DFT results

hybrid DFT (HSE06) gives hunchunite (PbAu₂) (r2SCAN-optimized geometry) a product ρλ of resistivity and mean free path (constant mean free path) of 28.3 ×10⁻¹⁶ Ω m². r2SCAN ΔSCF predicts that an O atom (of a hydroxyl; neighbours Zn at 2.01 Å (which has 5 O), Zn at 2.05 Å (4 O), Zn at 2.12 Å (5 O); H at 0.976 Å; 0.98 Å from the defect) at an O vacancy holding two H (charge +2; as one H on metal and a hydroxyl; the missing O was bonded to 4 Zn; nearest metals Zn at 2.0 Å, Zn at 2.3 Å, Zn at 2.3 Å, Zn at 2.3 Å and Zn at 3.5 Å) in amorphous In-Ga-Zn oxide (In:Ga:Zn = 1:1:4) (remark: a learned potential made the glass; without the cell's charged background, about 0.2 eV higher per unit of positive charge) has a core-level O 1s binding-energy shift (relative to its element's mean in the defect-free film) of 1.67 eV. r2SCAN ΔSCF predicts that a-In-Ga-O (cation ratio In:Ga = 2:1) (defect-free, melt-quenched sample 1) (remark: such values missed their lab check; a learned potential made the glass) has a change in the mean binding-energy difference O 1s less In 3d (relative to crystalline In2O3) of 0.06 eV and a change in the mean binding-energy difference O 1s less Ga 2p (relative to crystalline β-Ga2O3) of -0.36 eV. r2SCAN+rVV10 gives a parallel bilayer of ZrS2 on GaSe midway between AbbA BcA and AbbA CaB stacking (site order bottom to top, uppercase = anion, coherently strained layers) (remark: not checked against measurements) an energy relative to AbbA BcA stacking of 18.85 meV per unit cell, an interlayer spacing between the facing atomic planes of 3.277 Å and an electrostatic potential step (vacuum above minus below) of -53.2 mV. ωB97M-V/SMD//B3LYP-D4 with no outer waters predicts that aqueous [Ce(HO2)(H2O)6]²⁺ (distorted square antiprismatic, doublet, ligand bound by 1 O and 1 OH, protonated at coordinated O; ligand, in any protonation state: peroxide) has a HOMO energy of -8.804 eV, a LUMO energy (may be a diffuse state) of 0.239 eV, a continuum solvation energy of -1015.1 kJ/mol and a dipole moment (about the center of mass) of 17.52 D. PBEsol + dilute-defect thermodynamics with r2SCAN vibrations gives interstitial Li in Al3Li (Pm-3m) (Li-Li dumbbell on Li's site, oriented about ⟨001⟩) (remark: not checked against measurements) a log10 of the equilibrium concentration per lattice site at 400 °C (stoichiometric crystal) of -13.0, a log10 of the equilibrium concentration per lattice site at 400 °C (0.2 at.% excess Al) of -13.0 and a log10 of the equilibrium concentration per lattice site at 400 °C (0.2 at.% excess Li) of -13.0. ωB97M-V//ωB97X-D3(BJ) gives gaseous Ta(OH)2⁻ (triplet, anion of: dihydroxotantalum) (remark: the singlet is spin-contaminated, so the true gap is probably about twice this) an electronic energy of the singlet relative to the triplet of 0.36 eV. r2SCAN ΔSCF on r2SCAN+rVV10 geometries gives a surface Ta atom (bonded to H and 5 N, and to B of the adsorbate; 0.6 Å below the adsorbate-free surface's top heavy atom; one of 2 alike) beside reacted B2H6 (rearranged) on structurally distorted (100)-oriented cubic TaN with a bare surface (surface concentration Γ = 0.65 nm⁻²) (remark: its lab check passed, but had no case like this; the thin slab distorts; the surface is metastable, as it has a lower form; the slab is probably too thin, so it may be 0.4 eV off; its calibration, in a metal, may not carry over; other products may be lower) a core-level Ta 4f7/2 binding energy (from the Fermi level, calibrated to one measured line) of 23.77 eV. CCSD(T)//ωB97X-D3(BJ) predicts that the Br-loss channel forming PtBr₃⁻ in DEA to gaseous PtBr₄ (remark: not checked against measurements; a ground state's spin is unsure) has a thermochemical threshold energy at 0 K of -2.71 eV. DFT (r2SCAN) gives P on the Mo site in Mo₃Si (Pm3̄n) a relaxation volume (216-site supercell) of -0.3 Å³, a distance from the defect atom to the nearest Mo atom of 2.35 Å, a displacement of the P defect atom from the center of its site of 0.57 Å and a Bader charge of the P defect atom of -0.92 e. hybrid DFT (HSE06) predicts that 4H-Ag (r2SCAN-optimized geometry) has a ballistic conductance per area (across the (0001) plane) of 0.849 ×10¹⁵ S/m², a ballistic conductance per area (across the (10-10) plane) of 0.853 ×10¹⁵ S/m², a ballistic conductance per area (across the (11-20) plane) of 0.908 ×10¹⁵ S/m² and a ballistic conductance per area (across the (10-11) plane) of 0.856 ×10¹⁵ S/m². r2SCAN with HSE06 band edges gives Mn on Ti's site in anatase TiO2 (I41/amd) (remark: a further charge may be stable; this method missed its lab check) a highest stable charge of 3 e and a lowest stable charge of -1 e. a collision-limit estimate on ωB97M-V//PBE0-D3(BJ) gives the gas-phase reaction InMe2(GeH3) → InMe2 + GeH3 (remark: not checked against measurements) a log10 of an upper bound on the high-pressure rate constant in s⁻¹ (200 °C) of -10.9, a log10 of an upper bound on the high-pressure rate constant in s⁻¹ (300 °C) of -6.0 and a log10 of an upper bound on the high-pressure rate constant in s⁻¹ (400 °C) of -2.6. ωB97M-V//ωB97X-D3(BJ) gives gaseous AlH(SiH3)⁻ (anion of: hydrido(silyl)aluminium) a ground-state spin multiplicity of 1. PBEsol + defect scattering theory predicts that Pt on Cu's site in CuAl2 (I4/mcm) (remark: not checked against measurements) has a residual resistivity in the dilute limit (averaged over directions) of 2.04 μΩ cm per at.%. ωB97M-V//r2SCAN+rVV10 with a CCSD(T) cluster correction gives the reaction N-H* + SiMe3(NEt2) → N-SiMe3* + HNEt2 (first ligand exchange) on β-Si₃N₄(0001) with 6.0 surface NH₂ and 6.0 surface NH species per square nanometre (periodic surface cell, 1.50 nm²) (remark: not checked against measurements; the by-product is still bonded) a reaction energy (from the separated reactants to the adsorbed products, before desorption) of 0.97 eV. r2SCAN+rVV10 predicts that a single Mo adatom on Ru(0001) with Pb in a quarter of its top layer (remark: not checked against measurements; the adatom is metastable, as it's lower once it enters or rearranges the surface; the program warned about an electronic state; the slab's magnetism may be an artefact; the added element's arrangement is assumed) has a hopping diffusion barrier in the easiest direction of 1.606 eV and a barrier for exchange with a surface atom of 1.535 eV. DD-r2SCAN predicts that N at an interstitial site in bixbyite In₂O₃ (Ia3̄) (ground-state configuration in each charge state) (remark: not checked against measurements) has a relaxation volume (charge +3, Fermi level at the valence band top) of 16.4 Å³, a relaxation volume (charge +3, Fermi level at the conduction band bottom) of 33.5 Å³, a slope of the formation energy with tensile biaxial strain in the (001) plane (charge +3, Fermi level at the valence band top, minimum over orientations) of -223 meV/%, a slope of the formation energy with tensile biaxial strain in the (001) plane (charge +3, Fermi level at the valence band top, maximum over orientations) of -144 meV/%, a slope of the formation energy with tensile strain under uniaxial stress along [110] (charge +3, Fermi level at the valence band top, minimum over orientations) of -77 meV/% and a slope of the formation energy with tensile strain under uniaxial stress along [110] (charge +3, Fermi level at the valence band top, maximum over orientations) of -38 meV/%. HSE06 on r2SCAN geometries predicts that an ordered alloy with cadmium at a site fraction x = 1/8 on the gallium sublattice of GaAs (F4̄3m) (F4̄3m Ga₇CdAs₈ cell, zero net charge, [111] tensile loading, transverse and shear stresses relaxed) (remark: not checked against measurements; a rough estimate, from a coarse k-mesh; earlier instabilities weren't tested) has an ideal tensile strength (estimated at r2SCAN's peak strain) of 11.6 GPa. transition-state theory on r2SCAN+rVV10 predicts that MoO2Cl2 adsorbed on a full inhibitor layer of trimethoxy(propyl)silane (bound by Si(nPr)(OMe)3 → SiC6H15O3* + ½ H2; 1.8 per nm²) on bare Pt(111) (1.67 nm² cell, gas at 10 Pa) (remark: not checked against measurements; with estimated vibrations) has a log10 of the equilibrium fractional coverage by the intact molecule, ignoring reactions (400 °C) of -9.0. RPBE//rev-vdW-DF2 predicts that the elementary step cyclo[CCCH₂CHCHCCHCH]* + O* -> cyclo[CCCHCHCCHCHCH]* + OH* on the Rh(111) surface (remark: not checked against measurements) has a reaction energy (each species adsorbed separately) of 0.02 eV. rev-vdW-DF2 predicts that the solid-to-gas conversion of 1/4 Ta₄Cl₁₆F₄ into TaCl₄F (molecular crystal in the I4̄ structure, primitive cell of 1 formula unit) (remark: this method missed its lab check on differences between like compounds) has a change in zero-point energy on sublimation of -2.2 kJ/mol. RPBE//rev-vdW-DF2 predicts that HCO(ads) on O-precovered Mo(110) with an O areal density of 10.7 × 10^14 cm⁻² (cell cross-section 1.12 nm^2) (remark: the same calculation in rev-vdW-DF2 missed its lab check on clean surfaces; the layer has a lower arrangement that the search missed) has a formation energy (against CH4(g), H2O(g) and H2(g)) of 1.47 eV and a change in adsorption energy from the clean surface (positive if weaker) of 0.51 eV. r2SCAN+rVV10 predicts that Rh/h-BN free-standing monolayer with a pentagon-heptagon grain boundary, tilt angle 21.8°, homoelemental B-B bonds (one Rh atom) (adsorbed from above) has a Bader charge of Rh of -0.38 e, a Hirshfeld moment of Rh of 0.88 μB, a net spin moment of 1 μB and a shortest Rh-B distance of 1.97 Å.